Crystal & Case & Method & Remark & Result \\
\hline
slab model of the orthorhombic Pbcn HfO$_2$ (111) surface (free-standing, 5 cation layers) & ε$_∥$ = +3% (biaxial), both faces clean, (hkl) in the 4.9 × 5.7 × 5.2 Å setting & r²SCAN+rVV10 & not checked against measurements & mean cation Bader charge in cation layer 1 (counted from the surface, mean of both faces) 2.61 e; mean cation Bader charge in cation layer 2 (counted from the surface, mean of both faces) 2.67 e; mean cation Bader charge in cation layer 3 (counted from the surface, mean of both faces) 2.67 e \\
polar o-phase (Pca21) ZrO$_2$ (111) film with 5 layers of metal ions and vacuum on both sides & polar c axis, 1×2 supercell, 1 OH⁻ adsorbed on the positive surface and as many H⁺ on the negative surface per 92 Å² cell & r²SCAN+rVV10 & not checked against measurements & mean cation Bader charge in cation layer 1 (counted from the polarization's positive face) 2.65 e; mean cation Bader charge in cation layer 2 (counted from the polarization's positive face) 2.68 e; mean cation Bader charge in cation layer 3 (counted from the polarization's positive face) 2.69 e; mean cation Bader charge in cation layer 4 (counted from the polarization's positive face) 2.69 e; mean cation Bader charge in cation layer 5 (counted from the polarization's positive face) 2.65 e \\
free-standing (111) slab of monoclinic (P21/c) Hf$_{0.5}$Zr$_{0.5}$O$_2$ with 5 cation layers & alternating Hf and Zr planes, 1 O per surface per 49 Å² cell replaced by 2 Cl each & r²SCAN+rVV10 & not checked against measurements & mean cation Bader charge in cation layer 1 (counted from the surface, mean of both faces) 2.63 e; mean cation Bader charge in cation layer 2 (counted from the surface, mean of both faces) 2.66 e; mean cation Bader charge in cation layer 3 (counted from the surface, mean of both faces) 2.66 e \\